transition-state theory on r2SCAN+rVV10 (no better than guessing on published processes) gives the initial uptake of tricarbonyl(2,3-dimethylbutadiene)ruthenium after the inhibitor 3-hexyne (100 Pa; a full layer wherever it stays) on uncovered Ru(0001) compared with a SiOCH surrogate, methylated amorphous SiO2 carrying 2.8 Si-bound CH3 and 1.4 OH per nm² (precursor at 10 Pa) (remark: this method missed its lab check on sticking probabilities; first steps on ideal surfaces, not a film's selectivity; one patch of a glass that a learned potential made; the slab may have a lower form; this approach missed its lab check on selectivity; uptake on Ru(0001) is rough; uptake on SiOCH may be too low) a decadic logarithm of the uptake rate ratio r(Ru(0001))/r(SiOCH) at 150 °C of -11.0.